Simulation summary

1. Ta7Ru5 (space group P-3m1, No. 164): r2SCAN meta-GGA mass per unit volume 15.31 g/cm3, energy relative to competing phases 54 meV/atom, cohesive energy 7.60 eV atom⁻¹, density of states at the Fermi level 0.76 per eV per atom
2. Zn3Si2P4Te (space group C2, No. 5): HSE06, on the structure from r2SCANh, of the electrons alone, at long wavelengths index of refraction calculated with HSE06 2.999, HSE06 birefringence 0.008
3. HfTa2Nb5 (space group R-3m): r2SCAN meta-GGA net magnetic moment μ 0.00 μ_B/atom
4. L21 Co2TiSn: r2SCAN meta-GGA compression modulus 172 GPa
5. TaMoNiB2 (010) surface (space group Imm2, No. 44), non-spin-polarized: r2SCAN meta-GGA E_vac − E_F 5.18 eV
6. Bi2Nb3Te5 (space group R3m, No. 160): r2SCAN+rVV10 mass per unit volume 8.96 g/cm3, energy relative to competing phases 25 meV/atom, cohesive energy 4.21 eV atom⁻¹
7. WAs2Te2 (space group R3m): r2SCAN+D4 net magnetic moment μ 0.00 μ_B/atom
8. Ta3AsSe2 (space group P-62m, No. 189): DFT (PBEsol) net magnetic moment μ 0.00 μ_B/atom
9. pyrite ferrous disulfide (space group Pa-3, No. 205): r2SCAN with the gap of HSE06, with independent particles film extinction coefficient at 193 nm 2.12, film RI at 193 nm 2.40
10. Cu2HfO4 (space group I41/a, No. 88): r2SCAN+U enthalpy of formation -2.10 eV atom⁻¹
11. Pa3Ge2 (space group P4/mbm, No. 127): r2SCAN meta-GGA rigidity modulus 56 GPa, modulus of elasticity 145 GPa
12. Ni2FeS3 (space group Pmmn, No. 59), gap: HSE06, wavelength: 193, period: 100, width: 30, height: 150: r2SCAN, with independent particles film RI at 193 nm 1.92, film extinction coefficient at 193 nm 1.50
13. CaNd3Sc4Te8 (10-11) surface (space group P-3m1, No. 164): r2SCAN meta-GGA specific surface energy 0.71 J/m²
14. Bi2CuO4 (space group P4/ncc): r2SCAN+U maximum on-site magnetic moment 0.65 μ_B, magnetization 0.00 T, energy gain of the FM state over the most stable alternative spin configuration -7 meV per magnetic atom [measured: ordered moment = 0.63 μB (for Cu, very low temperature)]
15. Sc3ZrON3 (space group Pm-3m, No. 221), spin-orbit: if heavy: r2SCAN with the coupling to phonons Sommerfeld coefficient γ (r2SCAN, SOC-corrected where applicable) 6.22 mJ/(mol K²)
16. Be2PN3 (space group Cmc21, No. 36): G0W0 from r2SCAN calculated direct QP gap (G₀W₀+SOC) 7.33 eV, calculated G₀W₀+SOC gap difference E_g(direct) − E_g(fundamental) 0.14 eV
17. Zr3Ta2O11 (space group C2, No. 5): r2SCAN meta-GGA net magnetic moment μ 0.00 μ_B/atom
18. lead(II) perrhenate (space group P-3, No. 147): G0W0 with spin-orbit coupling calculated band gap 5.94 eV
19. FeMoO3 (space group R3c): r2SCAN+U compression modulus 202 GPa
20. Ti5Si3B (space group P63/mcm), spin-orbit: if heavy: r2SCAN meta-GGA phonon-limited resistivity at 300 K along the most conductive direction (r2SCAN, with any spin-orbit correction) 47.33 μΩ·cm, r2SCAN electrical resistivity anisotropy ratio (max/min, including any SOC correction) 2.50, Ziman resistivity ρ_e-ph at T = 77 K (r²SCAN plus SOC correction, if any) 9.55 μΩ·cm, r2SCAN phonon-limited temperature coefficient of resistivity α at 300 K with any correction for spin-orbit coupling 0.393 % per K, electron Drude lifetime τ_D at T = 300 K from r2SCAN, with spin–orbit correction if any 6.8 fs, bare plasma frequency from the r2SCAN functional, after any correction for spin-orbit effects 3.03 eV
21. LiLuMg12Se13S (11-20) surface (space group P3m1, No. 156): r2SCAN+rVV10 ionization potential 4.34 eV
22. RbCu2VTe4 (space group Ama2), temperature: 300, bands: hse06, carriers: electrons, doping: 19: AMSET without the carriers' screening of phonons (r2SCAN's bands fitted to HSE06's, with spin-orbit coupling) μ_n at 300 K from AMSET 5 cm² V⁻¹ s⁻¹, electron mobility μ_e at 300 K along the second-highest-mobility axis (AMSET) 5 cm² V⁻¹ s⁻¹, Fröhlich scattering fraction for electrons in the impurity-free crystal at 300 K 98 %, intrinsic electron–polar-phonon scattering rate at 300 K 168.0 per ps, electron drift mobility μ computed using AMSET at a carrier density of 10¹⁹ cm⁻³ and 300 K 4 cm² V⁻¹ s⁻¹, AMSET n-type conductivity at 300 K for n = 10¹⁹ cm⁻³ 7 S/cm
23. Zr3Ni3Sb4 (space group I-43d, No. 220): r2SCAN meta-GGA net magnetic moment μ 0.00 μ_B/atom
24. Fe5IrB2 (017) surface (space group Amm2, No. 38): r2SCAN meta-GGA specific surface energy 2.46 J/m²
25. TiSnO4 (space group I-4m2, No. 119): HSE06 hybrid DFT enthalpy of formation -2.37 eV atom⁻¹
26. Al3CrO6 (space group R3, No. 146): r2SCAN+U rigidity modulus 152 GPa, modulus of elasticity 379 GPa
27. Sc4AsTe3 (201) surface (space group Cmmm, No. 65): r2SCAN meta-GGA specific surface energy 0.43 J/m²
28. RbZnP (space group Cmce, No. 64): r2SCAN+rVV10 mass per unit volume 3.70 g/cm3, cohesive energy 2.55 eV atom⁻¹
29. MoO3 (space group Ama2): r2SCAN+rVV10 rigidity modulus 50 GPa, modulus of elasticity 119 GPa
30. weberite manganese pyroantimonate: r2SCAN+U mass per unit volume 5.89 g/cm3, energy relative to competing phases 21 meV/atom
31. Cs2SnTe4 (space group Pnma, No. 62): r2SCAN+rVV10 net magnetic moment μ 0.00 μ_B/atom
32. SrRh2O4 (space group P2/c, No. 13): r2SCAN meta-GGA calculated band gap 1.79 eV